Simulation summary

When Ag$_{2}$Ba$_{3}$ in I4/mmm is calculated with r2SCAN+rVV10, the bulk modulus is 20 GPa. We ran r2SCAN+rVV10 on C$_{8}$H$_{18}$Cu$_{2}$I$_{2}$N$_{2}$ in P2$_{1}$/c and found that its electrons per atom (filled shells, C 2p) is 2.9, its band centre from the valence band top (filled shells, C 2p) is -6.49 eV, its electrons per atom (filled shells, I 5p) is 5.5 and its band centre from the valence band top (filled shells, I 5p) is -2.74 eV.